Calculations on triclinic In4C10F7 (space group P1) (without spin polarization) with r2SCAN+rVV10 yield an E_form of -1.23 eV per atom.
Calculations on Cs2Ag4CdFe6F26 (space group Cm) with DFT (r2SCAN) yield an E_form of -2.37 eV per atom.
Calculations on cristobalite-type boron orthophosphate (space group I-4) with r2SCAN+rVV10 yield an E_form of -2.52 eV per atom.
With DFT (r2SCAN), we obtain for orthorhombic BiCa2SrN3 (space group Cmm2) an E_form of -0.80 eV per atom.
With DFT (r2SCAN), we obtain for triclinic NbSiO4 (space group P1) an E_form of -2.87 eV per atom.
Calculations on trigonal ordered In0.5Ga1.5S3 (space group P-31m) with r2SCAN+rVV10 yield an E_form of -0.78 eV per atom.
Calculations on orthorhombic Ag3ZrSi (space group Cmcm) with DFT (r2SCAN) yield an E_form of -0.33 eV per atom.
With r2SCAN+U, we obtain for Ni2InAlO5 (space group C2) an E_form of -1.99 eV per atom.